Simulation summary

## CrCoS₂Br₂, two-dimensional structure
DFT (PBEsol) results
remark: doubtful
workfunction: 5.5 eV

## VS₂, two-dimensional structure, ε_biax = +1.2% in plane
PW91 results
workfunction: 5.6 eV

## ReMo₂S₅Se, two-dimensional structure, ε_biax = +1.6% in plane
DFT-LDA results
remark: doubtful
workfunction: 4.4 eV

## SnHfSe₄, two-dimensional structure
DFT (PBEsol) results
workfunction: 5.8 eV

## HfZrVSe6, sheet, +2% biaxial strain in its plane
DFT (PBEsol) results
workfunction: 5.5 eV

## HfTi2Se6, sheet, +2.4% uniaxial strain in its plane, at right angles to a shortest lattice vector, other dimensions held
TPSS results
workfunction: 5.2 eV

## GaBiSe₂Te, two-dimensional structure
revPBE results
workfunction: 5.2 eV

## CuO, two-dimensional structure, keeping the SnO lattice
DFT (PBE) results
workfunction: 4.0 eV

## PbGeCTe, two-dimensional structure, ε_biax = -2% in plane
DFT-LDA results
remark: doubtful
workfunction: 3.4 eV

## VHfS₄, two-dimensional structure
DFT (PBE) results
workfunction: 5.9 eV

## AgGaSSe, sheet, on the lattice of InGaSSe
DFT (PBEsol) results
remark: doubtful
workfunction: 4.9 eV

## NbHfS₄, two-dimensional structure
DFT (PBEsol) results
workfunction: 5.5 eV

## TaTeSe, sheet, +1.6% uniaxial strain in its plane, at right angles to a shortest lattice vector
DFT (PBEsol) results
workfunction: 5.0 eV

## ordered HfSe₀.₂₅S₀.₇₅Te, two-dimensional structure, ε_biax = -2% in plane
DFT (PBEsol) results
remark: doubtful
workfunction: 4.9 eV

## TiSnS2Se2, sheet
DFT-LDA results
workfunction: 6.1 eV

## VSe₂, two-dimensional structure, uniaxially strained by +3% along a shortest lattice vector, transverse dimensions unchanged
DFT (PBE) results
workfunction: 5.0 eV

## RuPd4AlI2, sheet
rSCAN results
workfunction: 5.1 eV

## ReMoS₄, two-dimensional structure, uniaxial strain of +1% in the sheet plane, transverse to the shortest primitive vector
MS2 results
workfunction: 4.7 eV

## VMoS3Se, sheet, on the lattice of WMoS3Se
DFT (PBEsol) results
remark: doubtful
workfunction: 5.9 eV

## W₂NbS₅Se, two-dimensional structure, uniaxial ε = +1.5% along the shortest lattice translation
DFT (PBE) results
remark: doubtful
workfunction: 5.8 eV

## Sn₂GeTe₄Se₂, two-dimensional structure
DFT-LDA results
workfunction: 5.5 eV

## HfTeS₂, two-dimensional structure
DFT (PBE) results
remark: doubtful
workfunction: 4.7 eV

## InSbSe3, sheet
RPBE results
workfunction: 5.3 eV

## NiSBr, sheet, +3% uniaxial strain along a shortest lattice vector
revPBE results
workfunction: 5.4 eV

## VTaPtS₆, two-dimensional structure
DFT (PBEsol) results
workfunction: 5.2 eV

## PbVPCl, two-dimensional structure, keeping the TaPbPCl lattice
BLYP results
remark: doubtful
workfunction: 3.4 eV

## Ti₃Se₄Te₂, two-dimensional structure
DFT-LDA results
remark: doubtful
workfunction: 5.7 eV

## AuF₂, two-dimensional structure
DFT (r2SCAN) results
workfunction: 6.3 eV

## TiSe₂, two-dimensional structure
DFT (PBE) results
workfunction: 5.4 eV

## TaMoS₂Te₂, two-dimensional structure
DFT (PBEsol) results
workfunction: 4.5 eV

## ReMoSe₄, two-dimensional structure
DFT (r2SCAN) results
workfunction: 4.5 eV

## ordered Zr₀.₅Ti₀.₅Te₂, two-dimensional structure, ε_biax = +2.4% in plane
r2SCAN+D3(BJ)-ATM results
workfunction: 5.0 eV